First-principles data

Q: What does r2SCAN+SOC give for Sc at the Ta position (site 1 of 2) in Ta2TiSiC4 (P3m1, No. 156) (1 in every 8 substituted)?
A: The substitution energy is -0.94 eV.

Task: estimate the GGA-PBEsol result for a neutral K-on-Na antisite (site 1 of 2) in ordered K0.2Na0.8I (Immm, No. 71) (pure-element reservoirs, 30-atom supercell).
Answer: formation energy -0.31 eV